Calculated properties

r²SCAN gives Al2FeB2 (space group P4/mbm) a density of states within about 0.4 eV of the Fermi level of 0.321 states/eV per atom, a spin polarisation near the Fermi level of 4.50 % and a largest spin moment on one atom of 0.498 μB.
GGA-PBEsol gives neutral antisite scandium on the gold sublattice (ScAu) (8-fold site) in InAu3Sc4 (space group R-3m) (cell size N_atoms = 32) a density of states within about 0.4 eV of the Fermi level of 1.019 states/eV per atom.
DFT-LDA predicts that PbSn2Cd3As3Sb3 (space group Cm) has a density of states within about 0.4 eV of the Fermi level of 0.141 states/eV per atom and an energy of mixing from CdSnAsSb and CdPbAsSb in the R3m structure of -0.658 meV/atom.
r²SCAN+rVV10 predicts that Pt2S2SeTe (space group P2/m) has a density of states within about 0.4 eV of the Fermi level of 0.192 states/eV per atom.
r²SCAN predicts that a neutral sulfur monovacancy (VS) (next to 2 Sn and 1 Ti) in a sheet of TaSn2TiS8 (cell size N_atoms = 36) has a density of states within about 0.4 eV of the Fermi level of 0.135 states/eV per atom.
r²SCAN gives Cr3FeB2 (space group Fmm2) (remark: doubtful) a density of states within about 0.4 eV of the Fermi level of 0.600 states/eV per atom, a spin polarisation near the Fermi level of -30.55 % and a largest spin moment on one atom of 2.216 μB.
optB86b-vdW gives neutral antisite lanthanum on the gold sublattice (LaAu) (site 1 of 3) in GaAu4La2Si3 (space group P-4m2) (cell size N_atoms = 30) a density of states within about 0.4 eV of the Fermi level of 0.385 states/eV per atom.
vdW-DF-cx predicts that Pb3Sn4InCo4 (space group Amm2) has a density of states within about 0.4 eV of the Fermi level of 0.796 states/eV per atom.